Simulation summary

Task: estimate the DFT (r2SCAN) result for interstitial B in TiSi2 (space group Fddd) (under 1 bar each of B2H6 and H2, if no compound forms) (remark: not checked against measurements; beyond the dilute limit, so only a formal value).
Answer: common logarithm of the equilibrium B-to-host atom ratio in solid solution at 400 °C 0.9 and common logarithm of the equilibrium B-to-host atom ratio in solid solution at 800 °C 2.6

Q: What does r²SCAN on rescaled RPBE geometries give for one boron atom captured by a single vacancy in Co (space group #194) (ferromagnetic, equilibrium vacancy concentration, B2H6 and H2 at 1 bar each, assuming no compound formation) (remark: not checked against measurements; this functional tends to overestimate metals' moments; beyond the dilute limit, so only a formal value)?
A: The common logarithm of the equilibrium B-to-host atom ratio in solid solution at 400 °C is 0.7 and the common logarithm of the equilibrium B-to-host atom ratio in solid solution at 800 °C is 3.2.

Task: estimate the PBEsol on rescaled r²SCAN geometries result for boron at an interstitial site in W (space group #229) (B2H6/H2 atmosphere at 1 bar per gas, in the absence of compound formation) (remark: the same calculation in r2SCAN missed its lab check on heats of solution).
Answer: common logarithm of the equilibrium B-to-host atom ratio in solid solution at 100 °C -22.5, common logarithm of the equilibrium B-to-host atom ratio in solid solution at 400 °C -10.1 and common logarithm of the equilibrium B-to-host atom ratio in solid solution at 800 °C -4.2

Q: What does r²SCAN+rVV10 on rescaled r²SCAN geometries give for boron at an interstitial site in Ti (space group #194) (B2H6/H2 atmosphere at 1 bar per gas, in the absence of compound formation) (remark: the same calculation in r2SCAN missed its lab check on heats of solution; beyond the dilute limit, so only a formal value)?
A: The common logarithm of the equilibrium B-to-host atom ratio in solid solution at 100 °C is 12.6, the common logarithm of the equilibrium B-to-host atom ratio in solid solution at 400 °C is 9.3 and the common logarithm of the equilibrium B-to-host atom ratio in solid solution at 800 °C is 7.9.

Q: What does DFT (r2SCAN) give for boron at an interstitial site in Mo (space group #229) (B2H6/H2 atmosphere at 1 bar per gas, in the absence of compound formation) (remark: this method missed its lab check on heats of solution)?
A: The common logarithm of the equilibrium B-to-host atom ratio in solid solution at 100 °C is -16.8, the common logarithm of the equilibrium B-to-host atom ratio in solid solution at 400 °C is -6.9 and the common logarithm of the equilibrium B-to-host atom ratio in solid solution at 800 °C is -2.1.

Q: What does r²SCAN+rVV10 on rescaled r²SCAN geometries give for boron at an interstitial site in Pt (space group #225) (B2H6/H2 atmosphere at 1 bar per gas, in the absence of compound formation) (remark: the same calculation in r2SCAN missed its lab check on heats of solution; run without spin, though r2SCAN would give the crystal moments; beyond the dilute limit, so only a formal value)?
A: The common logarithm of the equilibrium B-to-host atom ratio in solid solution at 100 °C is 11.1, the common logarithm of the equilibrium B-to-host atom ratio in solid solution at 400 °C is 8.4 and the common logarithm of the equilibrium B-to-host atom ratio in solid solution at 800 °C is 7.3.